DFT results

* zinc-blende SiGe, Cu_i defect, atomically ordered alloy, global-minimum geometry for each charge state q: DFT-HSE06 (remark: not checked against measurements) change in defect formation energy at -1.5% volumetric strain under hydrostatic deformation, charge state 0 60 meV, change in defect formation energy at +1.5% volumetric strain under hydrostatic deformation, charge state 0 -58 meV, E_form(ε_biax = -2%) − E_form(ε_biax = 0), (001) plane, q = 0 70 meV, E_form(ε_biax = +2%) − E_form(ε_biax = 0), (001) plane, q = 0 -138 meV, change in defect formation energy at -1% strain under uniaxial stress along [110], charge state 0 19 meV, change in defect formation energy at +1% strain under uniaxial stress along [110], charge state 0 -31 meV
* dried a-SiO2 with strained, exposed Si atoms and 1.4 free OH groups per nm², N atom (in C8H24N4Ta; bonded to 2 C and Ta; accepting an H bond from O; one of 4 alike) of reacted Ta(NMe2)5 (split into C8H24N4Ta (on O) and C2H6N (on Si)), θ = 0.69 nm⁻²: r2SCAN+rVV10 (remark: one small patch, and a learned potential made the glass; the surface is metastable, as it has a lower form; other products may be lower) minimum bond distance r_min(N–C) 1.46 Å, largest bond length d(N–C) 1.47 Å, N–Ta bond length 2.04 Å, d(H···A) of the H-bond accepted from O 1.81 Å, height above the topmost non-hydrogen atom of the adsorbate-free surface 0.6 Å
* amorphous In-Ga-Zn-O (In:Ga:Zn = 1:2:1), O atom (bonded to 1 In and 2 Ga at 1.85 to 2.10 Å) (the lower in coupling of 2 such), quenched sample no. 2, free of defects: DFT-r2SCAN (remark: such values missed their lab check; a learned potential made the glass) ¹⁷O quadrupolar coupling constant C_Q 4.32 MHz, electric field gradient asymmetry parameter 0.08
* hydroxylated wurtzite ZnO(0001), with 5.6 bridging OH per nm², reaction O-H* + ZnMe2 → O-ZnMe* + CH4 (first ligand exchange), 1.08 nm² cell: r2SCAN+rVV10 (remark: the polar slab has an unscreened field; the saddle covers only a later part of the step) q_B(reacting O, TS) -1.25 e, q_B(reacting H, TS) 0.44 e, q_B(reacting Zn, TS) 1.04 e, q_B(reacting C, TS) -0.38 e